| Compound | Symmetry | System | Method | Remark | net spin magnetic moment per cell [μ_B] | Largest single-site spin moment (m_max) [μ_B] |
|---|---|---|---|---|---|---|
| LiCu3TiTe4 | P-43m | Cd substituting for Li, 1 in 4 | r²SCAN | - | 1 | 0.262 |
| In4AlP2As3 | Cm | Hg_In (site 2 of 4), 1 in 12 | GGA-PBEsol | doubtful | 0.108 | 0.009 |
| potassium mercury tin selenide (K2HgSnSe4) | I-42m | Au_Hg, 1 in 4 | mBEEF | - | 0.999 | 0.238 |
| delafossite CuAlO2 | R-3m | Fe substituting for Cu, 25% Fe | TASK | - | 3 | 3.117 |